Computed values

Within HSE06 on r2SCAN geometries, an O atom (bonded to 1 In, 1 Ga and 2 Zn; 3.37 Å from the defect) at an O vacancy (charge 0; the missing O was bonded to 1 In, 1 Ga and 2 Zn; nearest metals Zn at 1.7 Å, Ga at 1.8 Å, Zn at 2.3 Å, In at 2.4 Å and Zn at 2.9 Å) in amorphous phase of InGaZnO4 (3 K/ps quench) (remark: such values missed their lab check; a learned potential made the glass) is found to have a nuclear quadrupole coupling constant C_Q of ¹⁷O of 1.91 MHz.